Simulation summary

Within harmonic transition-state theory on r2SCAN+rVV10//rev-vdW-DF2, Si2H6(a) → SiH3SiH2(a) + H(a) on the Ru(10-15) surface with a preadsorbed oxygen density of 8.9 atoms/nm² (simulation cell of 1.35 nm² in the surface plane) (remark: the same calculation in rev-vdW-DF2 missed its lab check on clean surfaces' barriers; the layer rearranges into a higher form than its reference, and a lower one may exist; an adsorbate has partly split; an adsorbed state may be short-lived; the search may have missed a lower arrangement of the layer; the barrier may be too low, as DFT didn't follow the whole path) is found to have a log10 of the backward rate constant in s⁻¹ (300 °C, per site at unit coverages) of 1.1.

the reaction Rh(MeCp)* → Rh(cyclo[C(CH2)CHCHCHCH])* + H* on Rh(100) was studied in harmonic transition-state theory on optB88-vdW//rev-vdW-DF2 (remark: the same calculation in rev-vdW-DF2 missed its lab check on barriers; an adsorbate's ring lies on the surface, and has nearly left its metal; the barrier may be too low, as DFT didn't follow the whole path), where its log10 of the backward rate constant in s⁻¹ (300 °C, per site at unit coverages) equals 4.7.

the reaction cyclo[C(CH3)(NCH3)N(CH3)SiH]* → cyclo[C(CH3)(NCH3)N(CH3)Si]* + H* on Ni/Si-terminated NiSi(010) (axes b < a < c) was studied in harmonic transition-state theory on rev-vdW-DF2 (remark: this method missed its lab check on barriers; a bond is so stretched that an adsorbate may be little more than its pieces; only an estimate, as no saddle converged), where its log10 of the backward rate constant in s⁻¹ (300 °C, per site at unit coverages) equals 9.5.

Within harmonic transition-state theory on r2SCAN+rVV10//rev-vdW-DF2, Ir(cyclo[CH2CH2CHCHCH2CHCHCH])(MeCp)(a) → Ir(MeCp)(a) + cyclo[CH2CH2CHCHCH2CHCHCH](a) on the Ir(100) facet (remark: the same calculation in rev-vdW-DF2 missed its lab check on barriers; close to its periodic image, so may depend on the cell's size; DFT didn't follow the whole path) is found to have a log10 of the backward rate constant in s⁻¹ (300 °C, per site at unit coverages) of -5.3.

H2O2* → 2 OH* on O-precovered Mo(110) (10.7 O/nm²) (simulation cell of 1.12 nm² in the surface plane) was studied in harmonic transition-state theory on optB88-vdW//rev-vdW-DF2 (remark: the same calculation in rev-vdW-DF2 missed its lab check on clean surfaces' barriers; the layer has a lower arrangement that the search missed; no saddle, as the path falls straight to the products), where its log10 of the backward rate constant in s⁻¹ (300 °C, per site at unit coverages) equals -30.3.